[HSE06] InSbTe₂Se, ultrathin sheet (remark: doubtful: it includes the strain energy of another functional's geometry): energy of mixing from InSbSe3 and InSbTe3 as such sheets = 7.106 meV/atom